Computed values

scheelite-type sodium technetate(VII) by B3LYP → calculated Eg (direct) 4.579 eV